Computed values

1. Y3RhAgPdGa3 [P-6], +1.5% uniaxial strain along [11-20], other dimensions held: r2SCAN+D3(BJ) density of electronic states g(E) within roughly 0.2 eV on either side of the Fermi level 0.746 states/eV per atom, energy difference ΔE with respect to the unstrained lattice 1.929 meV per atom, uniaxial stress (tension positive) 2.011 GPa
2. MnPd5As [P4/mmm], under biaxial strain of -3% in the (001) plane: PET-OMat-S (machine-learned potential) (remark: not the ground state) volume per atom 15.5 Å³/atom
3. C4H3N3 [Pc], +4.5% uniaxial strain parallel to [001]: LDA (remark: doubtful) electron effective mass m* 3.30 m_e
4. TiSe [Pnma], under biaxial strain of -3.6% in the (001) plane: LAK reflectance (589 nm) 47.46 %, n(589 nm) 2.784, k (589 nm) 2.622, n(193 nm) 2.380, k (193 nm) 2.026
5. Si2N2O [Cmc2_1], shear strain of +3.6% between the [100] and [010] directions: HSE06 calculated smallest valence-to-conduction band gap at the same k-point 6.591 eV, hole effective mass (harmonic mean over directions) 2.121 m_e, energy difference ΔE with respect to the unstrained lattice 3.865 meV per atom, τ_shear 2.887 GPa
6. SnCl2F [I4/mmm], on the lattice of PbCl2F: GW (G0W0 from HSE06) calculated energy gap 4.07 eV
7. K2CoTe2 [Ibam], in the ferromagnetic phase: PBEsol magnetic moment per atom 0.58 μB per atom
8. BeHg3S4 [P-43m], under biaxial strain of +1.2% in the (001) plane: M06-SX calculated energy gap 1.50 eV